Simulation summary

Q: What does r2SCAN+rVV10 give for CdSbP (C2, monoclinic)?
A: The average on-site IFC (Cd) is 67 N/m, the average on-site IFC (Sb) is 126 N/m and the average on-site IFC (P) is 156 N/m.

Q: What does DFT-r2SCAN give for HfPdAs (P-62m, hexagonal)?
A: The average on-site IFC (Hf) is 117 N/m, the average on-site IFC (Pd) is 102 N/m and the average on-site IFC (As) is 162 N/m.

Task: estimate the r2SCAN+U result for ZnNiF4 (P-1).
Answer: average on-site IFC (Zn) 181 N/m, average on-site IFC (Ni) 218 N/m and average on-site IFC (F) 124 N/m

Task: estimate the DFT-r2SCAN result for chalcomenite (CuSeO3·2H2O).
Answer: average on-site IFC (Cu) 216 N/m, average on-site IFC (H) 247 N/m, average on-site IFC (Se) 529 N/m and average on-site IFC (O) 357 N/m

Task: estimate the r2SCAN+rVV10 result for AgIn3Sb2Te2 (P-4m2).
Answer: average on-site IFC (Ag) 52 N/m, average on-site IFC (In) 110 N/m, average on-site IFC (Sb) 134 N/m and average on-site IFC (Te) 103 N/m

Task: estimate the DFT-r2SCAN result for YMn2Si2 (I4/mmm).
Answer: average on-site IFC (Y) 132 N/m, average on-site IFC (Mn) 191 N/m and average on-site IFC (Si) 174 N/m

Q: What does DFT-r2SCAN give for Ag2Mn2AlS6 (C2/m, monoclinic)?
A: The average on-site IFC (Ag) is 41 N/m, the average on-site IFC (Mn) is 151 N/m, the average on-site IFC (Al) is 128 N/m and the average on-site IFC (S) is 105 N/m.

Q: What does DFT-r2SCAN give for uklonskovite (NaMg(SO4)F·2H2O)?
A: The average on-site IFC (Na) is 45 N/m, the average on-site IFC (Mg) is 195 N/m, the average on-site IFC (H) is 270 N/m, the average on-site IFC (S) is 1247 N/m, the average on-site IFC (O) is 435 N/m and the average on-site IFC (F) is 119 N/m.

Q: What does DFT-r2SCAN give for K4Al3Si3O12Cl (P-43n)?
A: The average on-site IFC (K) is 49 N/m, the average on-site IFC (Al) is 483 N/m, the average on-site IFC (Si) is 771 N/m, the average on-site IFC (O) is 345 N/m and the average on-site IFC (Cl) is 33 N/m.

Task: estimate the DFT-r2SCAN result for TiCoBi (F-43m, cubic).
Answer: average on-site IFC (Ti) 141 N/m, average on-site IFC (Co) 171 N/m and average on-site IFC (Bi) 204 N/m

Task: estimate the DFT-r2SCAN result for K2Zn(NH2)4 (P-1, triclinic).
Answer: average on-site IFC (K) 41 N/m, average on-site IFC (Zn) 167 N/m, average on-site IFC (N) 525 N/m and average on-site IFC (H) 251 N/m

Q: What does r2SCAN+U give for Mg3CoO4 (Cmmm)?
A: The average on-site IFC (Mg) is 184 N/m, the average on-site IFC (Co) is 191 N/m and the average on-site IFC (O) is 189 N/m.

Q: What does r2SCAN+rVV10 give for Ba2ScAlS5 (Cmc21)?
A: The average on-site IFC (Ba) is 84 N/m, the average on-site IFC (Sc) is 134 N/m, the average on-site IFC (Al) is 189 N/m and the average on-site IFC (S) is 111 N/m.

Q: What does r2SCAN+rVV10 give for defect chalcopyrite MgGa2Se4?
A: The average on-site IFC (Mg) is 97 N/m, the average on-site IFC (Ga) is 161 N/m and the average on-site IFC (Se) is 130 N/m.

Q: What does r2SCAN+U give for CaCrO3 (Pnma, orthorhombic)?
A: The average on-site IFC (Ca) is 122 N/m, the average on-site IFC (Cr) is 359 N/m and the average on-site IFC (O) is 199 N/m.

Q: What does r2SCAN+rVV10 give for Cu2MgSnTe4 (P-42m, tetragonal)?
A: The average on-site IFC (Cu) is 65 N/m, the average on-site IFC (Mg) is 87 N/m, the average on-site IFC (Sn) is 133 N/m and the average on-site IFC (Te) is 113 N/m.

Q: What does DFT-r2SCAN give for LiEu2(CN2)I3 (Fd-3m, cubic)?
A: The average on-site IFC (Li) is 20 N/m, the average on-site IFC (Eu) is 70 N/m, the average on-site IFC (C) is 840 N/m, the average on-site IFC (N) is 463 N/m and the average on-site IFC (I) is 43 N/m.

Task: estimate the r2SCAN+U+rVV10 result for NiSn2F6 (P-3, trigonal).
Answer: average on-site IFC (Ni) 217 N/m, average on-site IFC (Sn) 106 N/m and average on-site IFC (F) 83 N/m

Q: What does r2SCAN+rVV10 give for Rb2MnP2S6 (P21/c)?
A: The average on-site IFC (Rb) is 23 N/m, the average on-site IFC (Mn) is 70 N/m, the average on-site IFC (P) is 392 N/m and the average on-site IFC (S) is 143 N/m.

Q: What does DFT-r2SCAN give for Ho2O3 (Ia-3)?
A: The average on-site IFC (Ho) is 261 N/m and the average on-site IFC (O) is 175 N/m.

Task: estimate the r2SCAN+U result for VO (Pmmn).
Answer: average on-site IFC (V) 226 N/m and average on-site IFC (O) 186 N/m

Q: What does r2SCAN+U+rVV10 give for Cs3Cr2Br9 (P63/mmc, hexagonal)?
A: The average on-site IFC (Cs) is 26 N/m, the average on-site IFC (Cr) is 182 N/m and the average on-site IFC (Br) is 66 N/m.

Q: What does DFT-r2SCAN give for wolframite-type ScNbO4?
A: The average on-site IFC (Sc) is 224 N/m, the average on-site IFC (Nb) is 498 N/m and the average on-site IFC (O) is 216 N/m.

Q: What does r2SCAN+rVV10 give for InSnSbSe (R3m, rhombohedral)?
A: The average on-site IFC (In) is 90 N/m, the average on-site IFC (Sn) is 82 N/m, the average on-site IFC (Sb) is 110 N/m and the average on-site IFC (Se) is 72 N/m.